Simulation summary

Within r2SCAN+rVV10, Cs2UI4Br2 (I4/mmm) is found to have a theoretical lowest direct bandgap of 0.64 eV.